Calculated properties

* AlH(CH3)2* → AlH(CH3)* + CH3* over IrAl(110) terminated by Al and Ir, CH3 precoverage 7.8 nm⁻², surface cell area 1.02 nm²: harmonic transition-state theory on r2SCAN+rVV10//rev-vdW-DF2 (remark: the same calculation in rev-vdW-DF2 missed its lab check on clean surfaces' barriers; the saddle has no imaginary mode on a rigid slab; the surface itself rearranges; the layer rearranges into a higher form than its reference, and a lower one may exist; any barrier to entering the layer is left out) log10 of the reaction probability per collision from the gas (300 °C, if the layer doesn't block it) -16.4
* dissociation of adsorbed N2H4 into adsorbed NH2NH and H on O-precovered Ru(0001) (5.9 O atoms per nm²), surface cell area 1.02 nm²: harmonic transition-state theory on optB88-vdW//rev-vdW-DF2 (remark: the same calculation in rev-vdW-DF2 missed its lab check on clean surfaces' barriers; any barrier to entering the layer is left out) log10 of the reaction probability per collision from the gas (300 °C, if the layer doesn't block it) 0.0
* the reaction SiH2I2* → SiH2I* + I* on Si-terminated NiSi2(111) precovered with 15.6 Si per nm², 1.15 nm² cell: harmonic transition-state theory on RPBE//rev-vdW-DF2 log10 of the reaction probability per collision from the gas (300 °C) -12.0
* dissociation of adsorbed H2O to adsorbed OH and H on Ir(211) with 1.6 preadsorbed acetylacetonate ligands per nm², 1.82 nm² cell, acac: acetylacetonate: harmonic transition-state theory on RPBE//rev-vdW-DF2 (remark: the layer has a lower arrangement that the search missed; counts from the reactant's rearranged layer; the top may be too high, as its layer is in a higher form than the reactant's; the search may have missed a lower arrangement of the layer; any barrier to entering the layer is left out) log10 of the reaction probability per collision from the gas (300 °C, if the layer doesn't block it) -8.4
* the reaction Al(CH3)3* → Al(CH3)2* + CH3* on Al-terminated RuAl(100) precovered with 11.2 CO per nm², 1.07 nm² cell: harmonic transition-state theory on rev-vdW-DF2 (remark: this method missed its lab check on clean surfaces' barriers; the surface itself rearranges; the layer rearranges into a higher form than its reference, and a lower one may exist; the path may rise further; only an estimate, as no saddle converged) log10 of the reaction probability per collision from the gas (300 °C, if the layer doesn't block it) -42.9
* decomposition of SiHCl3* to SiCl3* + H* over silicon-terminated tetragonal WSi2(112) with preadsorbed bromine (6.4 atoms/nm²), surface cell area 1.24 nm²: harmonic transition-state theory on optB88-vdW//rev-vdW-DF2 (remark: the same calculation in rev-vdW-DF2 missed its lab check on clean surfaces' barriers; the layer has a lower arrangement that the search missed; the barrier may be too high, as the path starts above the reactants' lowest state; the surface itself rearranges; the layer rearranges into a higher form than its reference, and a lower one may exist; may be too fast, as any rise to the separated fragments isn't counted) log10 of the reaction probability per collision from the gas (300 °C, if the layer doesn't block it) -13.5
* the reaction MoOCl4* → MoOCl3* + Cl* on Si-terminated tetragonal MoSi2(112) precovered with 7.3 H per nm², 1.24 nm² cell: harmonic transition-state theory on rev-vdW-DF2 (remark: this method missed its lab check on clean surfaces' barriers; the saddle has no imaginary mode on a rigid slab; the surface itself rearranges; the layer rearranges into a higher form than its reference, and a lower one may exist; any barrier to entering the layer is left out; may be too fast, as any rise to the separated fragments isn't counted) log10 of the reaction probability per collision from the gas (300 °C, if the layer doesn't block it) 0.0
* reaction RhCl(CO)2* → RhCl(CO)* + CO* on Si-terminated MnP-type RhSi(011) (axes b < a < c) precovered with 12.6 H per nm², surface cell area 1.58 nm²: harmonic transition-state theory on r2SCAN+rVV10//rev-vdW-DF2 (remark: the same calculation in rev-vdW-DF2 missed its lab check on clean surfaces' barriers; the barrier may be too high, as the path starts above the reactants' lowest state; the saddle has no imaginary mode on a rigid slab; the layer rearranges into a higher form than its reference, and a lower one may exist; may be too fast, as any rise to the separated fragments isn't counted) log10 of the reaction probability per collision from the gas (300 °C, if the layer doesn't block it) 0.0
* dissociation of adsorbed Ti(CH3)Cl3 into adsorbed Ti(CH3)Cl2 and Cl on the Si-terminated C54-TiSi2(111) surface precovered with 8.8 CH3/nm², surface cell area 1.36 nm²: harmonic transition-state theory on r2SCAN+rVV10//rev-vdW-DF2 (remark: the same calculation in rev-vdW-DF2 missed its lab check on clean surfaces' barriers; the barrier may be too high, as the path starts above the reactants' lowest state; the surface itself rearranges; the layer rearranges into a higher form than its reference, and a lower one may exist; may include a further rebuilding of the surface; may be too fast, as any rise to the separated fragments isn't counted) log10 of the reaction probability per collision from the gas (300 °C, if the layer doesn't block it) -19.2
* reaction Ni(CO)4* → Ni(CO)3* + CO* on Ni/Si-terminated NiSi(111) precovered with 3.5 CH3 per nm², surface cell area 1.16 nm²: harmonic transition-state theory on RPBE//rev-vdW-DF2 (remark: the layer rearranges into a higher form than its reference, and a lower one may exist; may be too fast, as any rise to the separated fragments isn't counted) log10 of the reaction probability per collision from the gas (300 °C, if the layer doesn't block it) -18.7
* elementary step AlCl3* → AlCl2* + Cl* on the Al-terminated (110) surface of Al3Ti at a preadsorbed Al coverage of 17.1 nm⁻², surface cell area 1.4 nm²: harmonic transition-state theory on optB88-vdW//rev-vdW-DF2 (remark: the same calculation in rev-vdW-DF2 missed its lab check on clean surfaces' barriers; may be too fast, as any rise to the separated fragments isn't counted) log10 of the reaction probability per collision from the gas (300 °C) 0.0
* the reaction Ni(CH2CHCH2)(Cp)* → Ni(CH2CCH2)(Cp)* + H* on Ni-terminated δ-Ni2Si(100) (axes b < a < c) precovered with 4.8 I per nm², 1.05 nm² cell: harmonic transition-state theory on optB88-vdW//rev-vdW-DF2 (remark: the same calculation in rev-vdW-DF2 missed its lab check on clean surfaces' barriers; the barrier may be too high, as the path starts above the reactants' lowest state; the layer rearranges into a higher form than its reference, and a lower one may exist; a lower path may have been missed; any barrier to entering the layer is left out; may be too fast, as any rise to the separated fragments isn't counted) log10 of the reaction probability per collision from the gas (300 °C, if the layer doesn't block it) -5.6
* reaction Al(CH3)2Cl* → Al(CH3)2* + Cl* on Al-terminated θ-CuAl2(001) precovered with 2.2 hfac per nm², 1.83 nm² cell, hfac: hexafluoroacetylacetonate: harmonic transition-state theory on RPBE//rev-vdW-DF2 (remark: the layer has a lower arrangement that the search missed; the surface itself rearranges; counts from the reactant's rearranged layer; the top may be too high, as its layer is in a higher form than the reactant's; the search may have missed a lower arrangement of the layer; any barrier to entering the layer is left out; may be too fast, as any rise to the separated fragments isn't counted) log10 of the reaction probability per collision from the gas (300 °C, if the layer doesn't block it) -19.5
* the reaction SiH3Cl* → SiH3* + Cl* on Co/Si-terminated CoSi(100) precovered with 8.5 Cl per nm², 1.17 nm² cell: harmonic transition-state theory on rev-vdW-DF2 (remark: this method missed its lab check on clean surfaces' barriers; the saddle has no imaginary mode on a rigid slab; the layer rearranges into a higher form than its reference, and a lower one may exist) log10 of the reaction probability per collision from the gas (300 °C, if the layer doesn't block it) -31.1
* reaction Mo(CH2CHCH2)Cp(CO)2* → Mo(CH2CCH2)Cp(CO)2* + H* on Mo(321) precovered with 10.8 H per nm², surface cell area 1.67 nm²: harmonic transition-state theory on RPBE//rev-vdW-DF2 (remark: the barrier may be too low, as DFT didn't follow the whole path; may be too fast, as any rise to the separated fragments isn't counted) log10 of the reaction probability per collision from the gas (300 °C, if the layer doesn't block it) -13.4
* dissociation of adsorbed HCOOH to adsorbed HCOO and H on Rh(111) with 1.9 preadsorbed acetylacetonate ligands per nm², 1.57 nm² cell, acac: acetylacetonate: harmonic transition-state theory on rev-vdW-DF2 (remark: this method missed its lab check on clean surfaces' barriers; any barrier to entering the layer is left out) log10 of the reaction probability per collision from the gas (300 °C, if the layer doesn't block it) 0.0